DFT results

Ba3CuPtO6 in C2/c, at T = 300 K | DFT-r2SCAN | 3rd-order/2nd-order force ratio in percent for thermal displacements with classical statistics: 16 | four-phonon percentage of the total scattering rate of heat-carrying phonons: 3 | Wigner coherence term as a percentage of total κ_L: 7
Cu3NbTeSe3 in R3m, at T = 300 K | DFT-r2SCAN | 3rd-order/2nd-order force ratio in percent for thermal displacements with classical statistics: 20 | four-phonon percentage of the total scattering rate of heat-carrying phonons: 9 | Wigner coherence term as a percentage of total κ_L: 1